Calculated properties

Compound & Symmetry & Case & Theory & Remark & Result \\
\hline
AlGaHgS3Se & P1 & -3% isotropic strain within the (010) plane & DFT (r2SCAN) & - & computed minimum vertical band gap 1.932 eV \\
PbSiC & P-3m1 & - & hybrid DFT (HSE06) & - & volume per atom 21.4 Å³/atom \\
MgAl2Se4 & R-3m & - & BEEF-vdW & - & E_f -0.97 eV per atom \\
NbRu3Ta2Ti3V3 & Cmm2 & - & r²SCAN+rVV10 & - & E_f -0.36 eV per atom \\
Hf5Ni3 & P4/mmm & - & DFT (r2SCAN) & - & incompressibility 143 GPa \\
NbPd2Zn & I4/mmm & - & DFT-PBEsol & - & volume per atom 14.8 Å³/atom \\
IrPtVW & Pmmm & - & PET-OMat-S (machine-learned potential) & without LO-TO splitting & highest Γ-point phonon frequency 230 1/cm \\
In5N4P & R3m & under an applied pressure of 10 GPa & WC & - & D(E) averaged from about 0.2 eV below to about 0.2 eV above E_F 0.060 states/eV per atom \\
FeHgNNi2 & P4/mmm & - & PBEsol+DMFT & - & maximum long-time d-shell magnetic moment in the paramagnetic phase 2.144 Bohr magnetons; largest instantaneous d-shell moment m_inst 2.482 Bohr magnetons \\
C5HfSi4 & Cm & - & DFT (LDA) & - & D(E) averaged from about 0.2 eV below to about 0.2 eV above E_F 0.259 states/eV per atom \\
Cd4HgZnTe6 & P3m1 & - & RS-DDH & - & computed minimum vertical band gap 1.013 eV \\
Ca2Cd3Se4Te & Cm & uniaxial [100] strain of +0.75% & DFT-PBEsol & - & E_strain 0.323 meV atom⁻¹; applied uniaxial stress (σ > 0 for tension) 0.557 GPa \\
Cl2GaO2Tl & C2/c & - & r²SCAN+D4 & - & frequency of the highest optical mode at Γ in the computed cell 687.9 1/cm; mixing energy relative to TlOCl and GaOCl in the Pmmn structure 16.88 meV atom⁻¹ \\
CrGe & P213 & +1% isotropic strain within the (001) plane & HISS & doubtful & E_strain 0.684 meV atom⁻¹; average in-plane stress (tensile positive) 0.578 GPa \\
BPd & P4/nmm & - & hybrid DFT (HSE06) & doubtful: the k-mesh, or the interpolation on it, may be too coarse & D(E) averaged from about 0.2 eV below to about 0.2 eV above E_F 0.182 states/eV per atom; mean Fermi speed 6.070 10⁵ m/s \\
Pb3S4Zn & P4/mmm & in the unit cell of Pb3SnS4 & PET-OMat-S (machine-learned potential) & - & lowest zone-centre optic mode frequency (negative when imaginary) -148.6 1/cm \\